First-principles data

crystal & symmetry & functional & powder SHG coefficient [pm/V] & d_max for E(2ω) ∥ E(ω) [pm/V] & Miller's rule coefficient Δ [pm/V] \\
\hline
3R-MoSeS & R3m & r²SCAN & 31.5 & 68.0 & 0.020 \\
In2Ba2O5 & No. 121 & r²SCAN & 7.57 & 10.3 & 0.245 \\